First-principles data

DFT (r2SCAN) predicts that Ti5Pt2C3 (R-3m) has a DOS at E_F with SOC of 0.63 per eV per atom and a cohesive energy E_c including the spin-orbit interaction of 6.57 eV atom⁻¹. DFT (r2SCAN) predicts that Au6 Ca2 Ge1 (Fm-3m, cubic) has a free-carrier plasma frequency of 6.36 eV, a root-mean-square Fermi velocity of 10.1 ×10⁵ m/s and a product of resistivity and mean free path of 12.9 ×10⁻¹⁶ Ω m². DFT (r2SCAN) gives Ga1 Ir1 Rh1 Sc1 (F-43m, cubic) an absorptive part of the interband relative permittivity at 0.5 eV of 44, an absorptive part of the interband relative permittivity at 0.75 eV of 46, an absorptive part of the interband relative permittivity at 1 eV of 44, an absorptive part of the interband relative permittivity at 1.25 eV of 36, an absorptive part of the interband relative permittivity at 1.5 eV of 32 and an absorptive part of the interband relative permittivity at 2 eV of 18. r²SCAN+rVV10 predicts that La1 Te3 Y1 (Pnma, orthorhombic) has a m_h* along a of 0.50 m0, an effective hole mass parallel to b of 0.69 m0 and a hole eff. mass (c direction) of 1.0 m0. DFT (r2SCAN) gives Al16 Ir9 La2 (Immm, orthorhombic) a partial DOS of La 5d states at E_F per eV and La atom of 0.56, a partial DOS of La 4f states at E_F per eV and La atom of 0.066, a partial DOS of Ir 5d states at E_F per eV and Ir atom of 0.26 and a partial DOS of Al 3p states at E_F per eV and Al atom of 0.21. DFT (r2SCAN) predicts that As1 Ce1 Ni1 O1 (P4/nmm, tetragonal) has a first-neighbor distance r(Ni–As) of 2.33 Å and a first-neighbor distance r(Ce–O) of 2.34 Å. DFT (r2SCAN) predicts that Ni1 Sb2 V1 (Pnma, orthorhombic) has a n(Sb 5p) per atom summed over filled states of 3.5 and a band center ε_5p − E_F of occupied Sb states of -3.82 eV. DFT (r2SCAN) gives Fe6 Ga1 Ti1 (Cmmm, orthorhombic) a net magnetization of 1.68 Bohr magnetons per atom.